DFT results

| crystal | space group | case | theory | result |
|---|---|---|---|---|
| GdZnPO | R-3m | (11-20) surface, 3.9 Å film | HSE | electron affinity χ 2.48 eV |
| W$_{3}$RhB$_{3}$ | Cmcm, No. 63 | V$_\text{W}$[0] (15-fold site), calculated in a cell of 42 atoms | HISS | mean density of states in a window of roughly ±0.4 eV centred on E$_{F}$ 0.311 states/eV per atom |
| ZrTaN$_{3}$(100) surface | Pnma, No. 62 | 11.4-Å-thick slab | r²SCAN+rVV10+SOC | γ$_{surf}$ 1.54 J/m2 |
| ordered Sr$_{2}$Al$_{0.5}$Ga$_{0.5}$Te$_{4}$ | Pm, No. 6 | - | r²SCAN | ρ$_{calc}$ 5.095 g/cm3; average nearest-neighbor distance ⟨d$_{NN}$⟩ 2.830 angstrom; unit-cell edge length a 8.017 angstrom; b 6.657 angstrom; c lattice constant 9.377 angstrom; ∠(a, c) of the conventional cell 107.0 ° |